DFT (LDA) run on NiIr₂ in I4/mmm, (001)-oriented surface, 21.6 Å film finished: work function Φ = 5.95 eV
HSE12+SOC run on Rh₃Nb in Pm-3m, (111)-oriented surface, 8.9 Å film finished: work function Φ = 4.93 eV
DFT (PBEsol) run on HfB in Cmcm, (001)-oriented surface, 9.6 Å film finished: work function Φ = 3.39 eV
r2SCAN+SOC run on Ti₂HfN₂ in Immm, (010)-oriented surface, 8.2 Å film finished: work function Φ = 3.07 eV
DFT (PBEsol) run on Zn₃YCa₂, thin film exposing the (110) face, about 8 Å thick finished: work function Φ = 3.29 eV
hybrid DFT (HSE06) run on NiYGe₂ in Cmcm, (001)-oriented surface, 6.2 Å film finished: work function Φ = 4.19 eV
DFT (LDA) run on YZnGa3 in I4mm, (100) surface, 12.5 Å film finished: work function Φ = 4.29 eV
rev-vdW-DF2 run on IrRu₂Hf₃ in P4/mmm, (101)-oriented surface, 9.2 Å film finished: work function Φ = 3.84 eV